At the DFT (r2SCAN) level, a Sn3LaTlSe5(10-17) slab [R3m, #160] (remark: perhaps lowered by a distortion) shows a surface energy of 0.27 J m-2.